Simulation summary

With PBEsol, we obtain for the (010) face of Ba2Y2O5 (C2/m) (6.4 Å film) an ionization potential of 3.41 eV.

Calculations on a sheet of Bi4Sb2SeTe8 with HSE06 yield an ionization potential of 5.49 eV.